Simulation summary

We ran DFT (r2SCAN) on CaNi4Ga (Cmmm) and found that its elastic modulus c11 is 208 GPa, its elastic modulus c12 is 78.1 GPa, its elastic modulus c13 is 101 GPa, its elastic modulus c22 is 216 GPa, its elastic modulus c23 is 88.1 GPa and its elastic modulus c33 is 269 GPa.